Simulation summary

interstitial O2 in a-InGaZnO with In:Ga:Zn = 5:1:6 (site by a void, relaxed structure for q = 0: triplet O2, zero metal coordination on each O) was studied in HSE06 (remark: a learned potential made the glass; not checked against measurements, and a related check on crystals missed; one site in one model; includes a lasting rearrangement of the glass), where its defect correlation energy U_eff equals 0.39 eV. Within DD-PBE0, an interstitial O2 molecule in amorphous In-Ga-Zn oxide (In:Ga:Zn = 2:1:3) (at a site beside a void where it rests at charge 0 as a triplet O2 molecule, with O bonded to no metal, and O bonded to no metal) (remark: a learned potential made the glass; not checked against measurements, and a related check on crystals missed; one site in one model) is found to have a defect correlation energy U_eff of -0.40 eV.